First-principles data

NiAs-type PtBi in P63/mmc, (11-20) surface, 4.4 Å film; DFT (r2SCAN); vacuum work function 3.63 eV
PdPtGeSi in Pmn21, No. 31, (100)-oriented surface, 3.6 Å film; r²SCAN+rVV10 (remark: doubtful); vacuum work function 4.99 eV
WTa in Cmmm, No. 65, (010)-oriented surface, 13.9 Å film; RPBE; vacuum work function 4.64 eV
Sn2HfCdAu2 in R3m, No. 160, (11-20)-oriented surface, 6.9 Å film; revPBE; vacuum work function 4.06 eV